Computed values

At the r2SCAN+rVV10//rev-vdW-DF2 level, SiCl3 adsorbed on the Ni/Si-terminated NiSi(111) surface (remark: the same calculation in rev-vdW-DF2 missed its lab check) shows an energy of formation from HCl(g), SiH4(g) and H2(g) of -3.72 eV.
At the rev-vdW-DF2 level, CH3NCH2 adsorbed on the (110) facet of Al3Ti with Al as the terminating layer shows a minimum bond length from adsorbed-species carbon to surface aluminum of 1.99 Å, a minimum bond length from adsorbed-species nitrogen to surface aluminum of 1.90 Å, a minimum bond length from adsorbed-species nitrogen to surface titanium of 2.40 Å, a longest C-H bond length in the adsorbate of 1.11 Å and a longest C-N bond length in the adsorbate of 1.48 Å.
At the hybrid DFT (HSE06) level, the oxygen vacancy complexed with 2 F in the vicinity of the interface of amorphous Al2O3 with bixbyite-type In2O3(001) (0.1 Å into the amorphous Al2O3 from interface 1) (remark: one site in one model; a nearby site is lower; a lower state of another sort isn't counted; a lower structure may be missing; not checked against measurements) shows a binding energy (positive if bound) relative to 2 separate atoms of interstitial F 5.2 Å into the amorphous Al2O3 (Fermi level at the VBM of bixbyite In2O3) of -0.53 eV, a binding energy (positive if bound) relative to 2 separate atoms of interstitial F 5.2 Å into the amorphous Al2O3 (Fermi level at mid-gap of bixbyite In2O3) of 2.17 eV and a binding energy (positive if bound) relative to 2 separate atoms of interstitial F 5.2 Å into the amorphous Al2O3 (Fermi level at the CBM of bixbyite In2O3) of 2.17 eV.
At the ωB97M(2)//PBE0-D3(BJ) level, the gas-phase reaction SiF3(OEt) → SiF3(OH) + C2H4 (remark: not checked against measurements) shows a single-step enthalpy barrier at 298 K of 246.1 kJ mol⁻¹.
According to DFT (r2SCAN), an oxygen self-interstitial in α-aluminium oxide (charge -2, C2 symmetry, local vibrational mode: the highest of 2) (remark: its lab check passed, but had no case like this) has a ν_harm(¹⁸O) − ν_harm(¹⁶O) for isotopic substitution of the defect O of -10.4 1/cm.
At the DFT (r2SCAN) level, aluminum incorporated on the silicon sublattice neighboring arsenic incorporated on the silicon sublattice in alpha-quartz silicon(IV) oxide (charge 0, atom: Al with 4 O at 1.71 to 1.81 Å, part of the defect) shows an Al Bader charge q (ground state) of 2.49 e.
At the scalar-relativistic r2SCAN level, an isolated neutral S–Ir atom pair (lowest electronic state found) shows a ΔE from the lowest to the next-lowest electronic configuration found at R = 1.6 Å of 0.73 eV, a ΔE from the lowest to the next-lowest electronic configuration found at R = 1.8 Å of 0.05 eV and a ΔE from the lowest to the next-lowest electronic configuration found at R = 2 Å of 0.47 eV.
According to rev-vdW-DF2, the dissociation of adsorbed CH3F into adsorbed CH3 and F on the Al/Ir-terminated IrAl(110) surface (remark: not checked against measurements) has a reaction energy for separately adsorbed reactants and products of -1.03 eV.
At the r2SCAN-D4//ωB97X-D3(BJ) level, the gas-phase dissociative ionization e⁻ + Sn(iPr)(NMe2) → Sn(NMe2)⁺ + iPr + 2 e⁻ (remark: not checked against measurements) shows a thermodynamic threshold (T = 0 K) of 8.22 eV.
At the vdW-DF2 level, iodine atom bound to the bare copper(111) surface (coverage 1.14 per nm²) shows a min. d(I–Cu), adsorbate I to surface Cu of 2.82 Å.
At the DFT (r2SCAN) level, a Zn atom (bonded to 5 O; 2.54 Å from the defect) at an O vacancy holding two H (charge 0; as two H on metals; the missing O was bonded to 3 In and 1 Ga; nearest metals Ga at 1.7 Å, In at 2.1 Å, In at 2.3 Å, In at 2.6 Å and Zn at 3.4 Å) in amorphous InGaZnO4 (remark: such values missed their lab check; a learned potential made the glass) shows a zinc-67 quadrupolar coupling C_Q of 5.2 MHz and a quadrupolar asymmetry parameter ηQ of 0.71.
At the PBEsol on HSE06 geometries level, an O vacancy with 2 La in place of 2 Hf beside it (charge -2; 1.0 Å into the monoclinic HfO2 from the interface; nearest its centre are La at 1.7 Å, La at 1.9 Å and O at 2.1 Å) in a stack of layer of (001)-oriented m-HfO2 with an amorphous SiO2 underlayer (remark: atoms' shifts narrowly missed their lab check; one small model of the interface; includes a wider rearrangement of the stack) shows a defect-induced initial-state ΔEB(Si 2p) for one atom at a distance of 3.0 Å from the defect center of -1.03 eV, a defect-induced initial-state ΔEB(O 1s) for one atom at a distance of 3.0 Å from the defect center of -0.04 eV, a defect-induced initial-state ΔEB(O 1s) for one atom at a distance of 3.1 Å from the defect center of -0.56 eV, a defect-induced initial-state ΔEB(Hf 4f) for one atom at a distance of 3.1 Å from the defect center of -0.76 eV, a defect-induced initial-state ΔEB(O 1s) for one atom at a distance of 3.2 Å from the defect center of -0.74 eV and a defect-induced initial-state ΔEB(O 1s) for one atom at a distance of 3.4 Å from the defect center of -0.13 eV.